{"formula": "Hf-Ir-Au-Al compound Hf₃IrAu₂Al₃", "sg": "P-62m", "case": "12 GPa", "xc": "vdW-DF-C09", "density of states within about 0.2 eV of the Fermi level [states/eV per atom]": 0.467}
{"formula": "Ti3AsO2", "sg": "P-3m1", "case": "on the lattice of Ti3PO2", "xc": "r²SCAN", "density of states within about 0.2 eV of the Fermi level [states/eV per atom]": 0.742}
{"formula": "Ga4PBi3", "sg": "P-43m", "xc": "LDA", "density of states within about 0.2 eV of the Fermi level [states/eV per atom]": 0.069}
{"formula": "Y2Cr2C3", "sg": "C2/m", "case": "-2% biaxial strain in the (001) plane", "xc": "GGA-PBEsol", "density of states within about 0.2 eV of the Fermi level [states/eV per atom]": 0.606, "energy relative to the unstrained cell [meV/atom]": 9.430, "mean in-plane stress, positive in tension [GPa]": -5.998}
{"formula": "Sr-Pt-Li-Bi compound Sr₂Pt₃LiBi₄", "sg": "P-4m2", "xc": "HSEsol", "density of states within about 0.2 eV of the Fermi level [states/eV per atom]": 0.300}
{"formula": "Ge2S3Te", "case": "sheet, +0.8% biaxial strain in its plane", "xc": "SCAN+rVV10", "density of states within about 0.2 eV of the Fermi level [states/eV per atom]": 0.212}
{"formula": "silver copper sulfide Ag₂CuS₂", "sg": "P2₁/c", "case": "4 GPa", "xc": "GGA-PBEsol", "density of states within about 0.2 eV of the Fermi level [states/eV per atom]": 0.373}
{"formula": "Ag4Ge", "sg": "P4/nbm", "xc": "HSEsol", "remark": "doubtful", "density of states within about 0.2 eV of the Fermi level [states/eV per atom]": 0.265}
{"formula": "Lu-Zr-Ag compound Lu₄ZrAg₅", "sg": "P4/mmm", "case": "strained +3.6% in shear between [001] and [110]", "xc": "HSE", "density of states within about 0.2 eV of the Fermi level [states/eV per atom]": 0.607, "energy relative to the unstrained cell [meV/atom]": 3.926, "shear stress [GPa]": 1.526}
{"formula": "lead mercury sulfide Pb₃HgS₄", "sg": "P4/mmm", "xc": "LDA", "density of states within about 0.2 eV of the Fermi level [states/eV per atom]": 0.134}
{"formula": "Sc-Ti-Tl compound ScTi₄Tl₅", "sg": "P4/mmm", "xc": "optB88-vdW", "density of states within about 0.2 eV of the Fermi level [states/eV per atom]": 0.917, "largest spin moment on one atom [μB]": 0.002}
{"formula": "Cu-Pd-Ag-In compound CuPdAgIn", "sg": "Pmm2", "xc": "LDA", "density of states within about 0.2 eV of the Fermi level [states/eV per atom]": 0.339}